DFT results

MnIn₃Br₅ [#140]; r2SCAN+U+rVV10; effective mass of electrons 0.79 m₀
Cs2Pd3S4 [Fmmm]; r2SCAN+rVV10; electron effective mass mn* (density of states) 3.5 m₀; Nc at 300 K 1.7e+20 per cm³; energy separation to the next conduction band 0.14 eV; mh 3.2 m₀; valence band DOS mass 2.7 m₀; effective density of states for holes at T = 300 K 1.1e+20 per cm³
La₃Rh₄As₄ [#71]; r2SCAN meta-GGA; E_f -1.2 eV per atom
Pd₅AgAu₆ [#65]; r2SCAN meta-GGA; spectral reflectance R(λ) at 450 nm 51 %; spectral reflectance R(λ) at 550 nm 56 %; spectral reflectance R(λ) at 633 nm 60 %; spectral reflectance R(λ) at 650 nm 60 %
C14H8Cl2N4O2 [C2/m]; r2SCAN+rVV10; average volume per atom 11 Å³ per atom
LaMgN₃ [#2]; r2SCAN meta-GGA; average volume per atom 14 Å³ per atom
LaScCo₁₀ [#47]; r2SCAN meta-GGA; La magnetic moment -0.27 Bohr magnetons; Sc magnetic moment -0.34 Bohr magnetons
La₂(CN₂)NI [#65]; r2SCAN meta-GGA; electron effective mass mn* (density of states) 0.85 m₀; Nc at 300 K 2e+19 per cm³; energy separation to the next conduction band 0.86 eV; mh 1.6 m₀; valence band DOS mass 1.9 m₀; effective density of states for holes at T = 300 K 6.4e+19 per cm³
GeTe [#63]; r2SCAN+rVV10; Bader partial charge averaged over Ge sites 0.41 e; Bader partial charge averaged over Te sites -0.41 e
ordered LaNiSb₀.₅P₀.₅ [#187]; r2SCAN meta-GGA; Bader partial charge averaged over La sites 1.55 e; Bader partial charge averaged over Ni sites -0.47 e; Bader partial charge averaged over Sb sites -0.85 e; Bader partial charge averaged over P sites -1.32 e
Fe₅Rh₄Ir [#123]; r2SCAN meta-GGA; volume-normalized absorption cross section of a small nanosphere in water (400–700 nm) 9.5 μm²/μm³; volume-normalized absorption cross section of a small nanosphere in water (700–1350 nm) 4.9 μm²/μm³
defect stannite ZnIn₂Se₄; r2SCAN+rVV10; E_f -0.7 eV per atom